DFT results

formula  case  functional  distance between the hafnium and oxygen atoms [Å]
gaseous Hf(OEt)  name: ethoxohafnium  ωB97X-D3(BJ)  1.874